Simulation summary

r2SCAN run on hexagonal La2O3 (P-3m1), Hf on La's site next to interstitial H, in its lowest form at each charge (remark: not checked against measurements) finished: relaxation volume (charge 0) = 0.5 Å³, slope of the formation energy with tensile biaxial strain in the (001) plane (charge 0) = 108 meV/%, slope of the formation energy with tensile strain under uniaxial stress along [100] (charge 0, minimum over orientations) = -1 meV/%, slope of the formation energy with tensile strain under uniaxial stress along [100] (charge 0, maximum over orientations) = 32 meV/%
PBE0-D3(BJ)/SMD//B3LYP-D4 with no outer waters run on aqueous conversion of [Bi(C2H8N2)2(H2O)4]³⁺ (distorted dodecahedral, singlet, ligand bound by 4 amine N) to [Bi(C2H8N2)(C2H9N2)(OH)(H2O)2]³⁺ (pentagonal pyramidal, singlet, ligand bound by 3 amine N, protonated at amine N), balanced by liquid water; ligand, in any protonation state: ethylenediamine (remark: not checked against measurements) finished: standard Gibbs energy change at 25 °C = -9.1 kJ/mol
r2SCAN run on a-InGaZnO4 (cooling rate 3 K/ps), O atom (bonded to 1 In, 1 Ga and 2 Zn; 3.83 Å from the defect) at an O vacancy with one H 2.1 Å away (charge -1; as H on metal; the missing O was bonded to 2 In, 1 Ga and 1 Zn; the metals nearest to the vacant site are In at 1.3 Å, In at 2.1 Å, Ga at 2.3 Å, Zn at 2.7 Å and Ga at 3.4 Å) (remark: not checked against measurements; a learned potential made the glass; metals trap two of the electrons, and in HSE06 such forms are almost never as stable as charge +1; without the cell's charged background, about 0.2 eV higher per unit of positive charge; with the core hole its sign may differ) finished: initial-state O 1s binding-energy shift (relative to its element's mean in the defect-free film) = 0.38 eV, initial-state O 1s binding-energy shift (relative to the same atom without the defect) = 0.09 eV
HSE06 run on luzonite-type Ga0.75Al0.25As, Cu in an interstitial position, ordered phase of the alloy (remark: the guest may have taken a host atom's site) finished: distance from the Cu atom to its nearest neighbour, As (charge -1) = 2.30 Å